## NaO11P3U(100) surface (P21/c, monoclinic), terminated by 2 O, with O beneath, from the bulk band edges
r2SCAN results
ionization potential: 7.56 eV

## HfNi4Sb4Ti2(101) surface (I-42m, tetragonal), terminated by a half-occupied layer of Sb, with Ni beneath, from the bulk band edges
r2SCAN results
ionization potential: 4.78 eV